Calculated properties

## Mn$_{2}$Co$_{3}$Pt$_{4}$Ni$_{3}$ (P2/m), +1.5% biaxial strain in the (001) plane
MACE-MPA-0 (machine-learned potential) results
volume: 13.3 Å³ per atom

## MgB12, sheet
LDA results
remark: doubtful
density of states within about 0.2 eV of the Fermi level: 0.527 states/eV per atom

## ZrPdAuIn (F$\bar{4}$3m)
TM results
computed band gap: 0.00 eV

## C$_{10}$H$_{22}$MnN$_{4}$O$_{16}$P$_{4}$ (P$\bar{1}$), at 7.5 GPa
PBEsol+DMFT results
largest lasting moment of a d shell in the paramagnet: 4.837 μB
largest instantaneous moment of a d shell: 4.853 μB

## Rb$_{2}$PbTe$_{2}$ (Ibam), -0.75% biaxial strain in the (001) plane
GGA-PBEsol results
remark: doubtful
hole mass (harmonic mean over directions): 1.584 m_e

## Ge2AlTaO6 (R-3), R-3 order with 100% unlike pairs
MACE-MPA-0 (machine-learned potential) results
remark: doubtful: it includes the strain energy of another functional's geometry
energy relative to the R3 order: 0.115 meV/atom

## VZnCd$_{2}$Al$_{3}$ (C2/m)
SevenNet-l3i5 (machine-learned potential) results
bulk modulus: 99 GPa

## Ba2CaNbO6 (C2/m)
r²SCAN results
formation energy: -3.03 eV per atom

## C$_{22}$H$_{24}$S$_{2}$ (P$\bar{1}$), at 1 GPa
rVV10 results
remark: doubtful
hole mass (harmonic mean over directions): 2.259 m_e

## NbIr (P4/mmm), -1% uniaxial strain along [001]
MN12-L results
density of states within about 0.2 eV of the Fermi level: 0.761 states/eV per atom
mean Fermi velocity: 6.532 10⁵ m/s

## Rb$_{2}$AgBiBr$_{6}$ (Fm$\bar{3}$m), -1% uniaxial strain along [111]
HSE06@PBE results
computed band gap: 2.11 eV

## Y$_{5}$NiSe$_{4}$ (I4/m)
MACE-MPA-0 (machine-learned potential) results
volume: 24.2 Å³ per atom